Simulation summary

We ran r²SCAN on gold monobromide (#141) (lattice parameters set to AuCl values) (remark: doubtful) and found that its average electron effective mass is 0.15 m_e. We ran TM on Hg3TeS2 (#5) and found that its average electron effective mass is 0.61 m_e. When Na3UO4 (#139) is calculated with HSE06, the average electron effective mass is 2.66 m_e. We ran HSE06 on CsNaS (#187) and found that its average electron effective mass is 0.32 m_e. We ran PBEsol on Hf2TiRu3Al6 (#44) (remark: doubtful: the gap is so narrow that the bands may be inverted) and found that its average electron effective mass is 0.33 m_e. When Ca4GeS5 (#79) is calculated with PBEsol (remark: doubtful), the average electron effective mass is 0.43 m_e. We ran LDA on HfZrTiS6 (#8) (remark: doubtful) and found that its average electron effective mass is 0.69 m_e. We ran AM05 on MgGa2GeN4 (#82) and found that its average electron effective mass is 0.17 m_e.